Calculated properties

SiO2 on Si(111), Si atom (bonded to 1 O at 1.62 Å, 1 H at 1.65 Å and 2 Si at 2.31 to 2.32 Å; bonded to the added H; 0.6 Å into the Si from the interface) at interstitial H (charge +1; 0.7 Å into the Si from the interface) in a stack / HSE06 ΔSCF (remark: atoms' shifts narrowly missed their lab check; one small model of the interface; the frozen core made Si's shifts 12% too large in test molecules) / XPS binding-energy shift of Si 2p from the same atom's defect-free value 1.17 eV
c-silicon, Na interstitial next to substitutional Ga, charge 0, atom: Si with 3 Si at 2.34 to 2.42 Å, 1 Ga at 2.47 Å and 1 Na at 2.76 Å, 2.5 Å from the defect / HSE06 ΔSCF on r2SCAN geometries (remark: such values missed their lab check; one k-point can split like atoms by about 0.3 eV; the frozen core may make Si's shifts 10 to 20% too large) / ΔE_B(Si 2p) relative to the perfect crystal -0.33 eV
SiO₂ on (001)-oriented Si₀.₇₅Ge₀.₂₅ strained to match the silicon lattice, Si atom (bonded to 3 O at 1.58 to 1.63 Å and 1 F at 1.59 Å; bonded to the added F; 4.4 Å into the amorphous SiO2 from the interface) at an O vacancy with added F (charge -1; 3.8 Å into the amorphous SiO2 from the interface) in a stack / PBEsol ΔSCF on HSE06 geometries (remark: atoms' shifts narrowly missed their lab check; one small model of the interface; the alloy is an ordered stand-in; the frozen core made Si's shifts 12% too large in test molecules) / XPS binding-energy shift of Si 2p from the same atom's defect-free value 0.06 eV / initial-state component of the Si 2p CLS vs. the same atom in the defect-free cell -0.04 eV / ΔE_B^final(Si 2p), screening term only, vs. the same atom without the defect 0.10 eV
nitrided SiO₂ on the 4H-SiC{0001} faces, Si atom (bonded to 1 H at 1.46 Å and 3 O at 1.61 to 1.64 Å; bonded to the added H; 5.1 Å into the amorphous SiO2 from the interface at the Si face (0001) of 4H-SiC) at interstitial H (charge -1; 5.3 Å into the amorphous SiO2 from the interface at the Si face (0001) of 4H-SiC) in a stack / HSE06 ΔSCF (remark: atoms' shifts narrowly missed their lab check; one small model of the interface; atoms move off their sites; the frozen core made Si's shifts 12% too large in test molecules) / XPS binding-energy shift of Si 2p from the same atom's defect-free value -1.62 eV